(311)-oriented cubic LiMgPdSb surface (F4̄3m) by PBEsol (remark: perhaps lowered by a distortion) → surface energy 0.71 J/m²
(101)-oriented monoclinic ZnBe₂Te₃ surface (Cc) by r²SCAN+rVV10 → surface energy 0.52 J/m²
Ag2FeSnSe4 (Pmn21), (010) surface by r2SCAN → surface energy 0.17 J/m²
(101̄)-oriented monoclinic Ba₂GaGeP surface (P2₁/m) by r2SCAN → surface energy 0.42 J/m²
(104)-oriented tetragonal YMn₂Si₂ surface (I4/mmm) by r2SCAN → surface energy 1.69 J/m²
(145̄0)-oriented rhombohedral La₃Pd₄ surface (R3̄) by PBEsol → surface energy 0.99 J/m²
(121)-oriented tetragonal ordered NaIn₀.₅Al₀.₅Te₂ surface (I4̄) by r²SCAN+rVV10 → surface energy 0.41 J/m²
Cd5TeS4 (I-4), (130) surface by r²SCAN+rVV10 → surface energy 0.65 J/m²
(101)-oriented tetragonal Hf₂N surface (P4₂/mnm) by r2SCAN → surface energy 2.56 J/m²
HfZr5C5 (C2/m), (101) surface by r2SCAN → surface energy 1.76 J/m²
(101)-oriented tetragonal Sr₃SiO₅ surface (P4/ncc) by r2SCAN → surface energy 1.04 J/m²
(213̄0)-oriented hexagonal GdPt₂Zn₃ surface (P6/mmm) by r2SCAN → surface energy 1.41 J/m²
(011̄)-oriented triclinic Y₈BiSc₇O₂₄ surface (P1̄) by r2SCAN → surface energy 1.20 J/m²
Be4TeO7 (F-43m), (110) surface by r2SCAN → surface energy 1.28 J/m²
(111)-oriented orthorhombic Hf₄O surface (Cmce) by r2SCAN → surface energy 2.23 J/m²
(001)-oriented monoclinic CoSi₃P₃ surface (P2₁), no spin by r2SCAN → surface energy 1.44 J/m²
(211)-oriented tetragonal Ba₂ZnN₂ surface (I4/mmm) by r2SCAN → surface energy 0.49 J/m²
SrAg2SiS4 (I-42m), (001) surface by r²SCAN+rVV10 → surface energy 0.55 J/m²
(110)-oriented B2 ScAg surface by r2SCAN → surface energy 1.26 J/m²
(112̄0)-oriented rhombohedral CrVO₃ surface (R3c) by r²SCAN+U+rVV10 → surface energy 2.07 J/m²
(101̄1)-oriented hexagonal Ni₂Si surface (P6̄2m), no spin by r2SCAN → surface energy 2.02 J/m²
(010)-oriented orthorhombic GeAsSe surface (P222₁) by r²SCAN+rVV10 → surface energy 0.14 J/m²
(112)-oriented tetragonal Zn₂SiSe₄ surface (I4̄) by r²SCAN+rVV10 → surface energy 0.68 J/m²
Ba3SiO (Pnma), (001) surface by r2SCAN → surface energy 0.51 J/m²